Formula	Symmetry	System	Method	Result
RhTaO4	I41md	(110) surface, 9.5 Å film	HSE06@PBE	electron affinity 5.34 eV
Mg2Zn6S6SeTe	Cm	-	DFT (PBE)	volume 22.9 Å³ per atom